Q: What does N12 give for the point defect Se(Te) in ordered Mg0.5Hg0.5Te (space group C2/c, No. 15) (1 of 16 replaced)?
A: The calculated largest E_g near the Fermi energy is 1.372 eV and the calculated highest occupied to lowest unoccupied eigenvalue gap is 1.372 eV.

Q: What does DFT-HSE06 give for ordered Cd0.625Zn0.375S0.875Te0.125 (space group Cm, No. 8)?
A: The calculated largest E_g near the Fermi energy is 2.012 eV and the calculated highest occupied to lowest unoccupied eigenvalue gap is 2.012 eV.

Task: estimate the PBE0 result for ordered Mg0.125Cd0.25Zn0.625O (space group Pm, No. 6).
Answer: calculated largest E_g near the Fermi energy 2.539 eV and calculated highest occupied to lowest unoccupied eigenvalue gap 2.539 eV

As measured, undoped PbO (massicot, Pbcm) has a band gap of 2.8 eV.
Task: estimate the DD-RSH-CAM result for the point defect Ir(Pb) in β-lead(II) oxide (1 of 16 replaced) (remark: doubtful: the k-points may have missed a band edge, or a crossing of bands).
Answer: calculated largest E_g near the Fermi energy 2.435 eV and calculated highest occupied to lowest unoccupied eigenvalue gap 2.435 eV